First-principles data

Task: estimate the HSE06 result for SrNd2Cu2O6 (strontium neodymium copper oxide) (I4/mmm) (remark: 4f levels left out).
Answer: calculated band gap 2.9 eV

Task: estimate the HSE06 result for ZnInGaS4 (zinc indium gallium sulfide) (P21/m).
Answer: calculated band gap 2.9 eV

Task: estimate the r²SCAN+rVV10 result for Rb8PbGe3S12 (Cm).
Answer: calculated band gap 1.8 eV

Q: What does r2SCAN give for the Mn-Pd-Au compound Mn2PdAu (I4/mmm)?
A: The calculated band gap is 0.0 eV.